Simulation summary

* rhombohedral indium(III) telluride (In₂Te₃) (space group R3̄m, no. 166): PBE+D3 density of states within about 0.2 eV of the Fermi level 0.268 states/eV per atom
* Heusler Fe₂SnTi(110), 6.3 Å film: PBE (remark: doubtful) density of states within about 0.2 eV of the Fermi level 1.351 states/eV per atom
* hexagonal C₃Mo₂W(112̄0) (space group P6̄m2, no. 187), 4.3 Å film: PBE density of states within about 0.2 eV of the Fermi level 0.671 states/eV per atom
* monoclinic Nb₂PdS₆ (space group C2/m, no. 12): r2SCAN density of states within about 0.2 eV of the Fermi level 0.151 states/eV per atom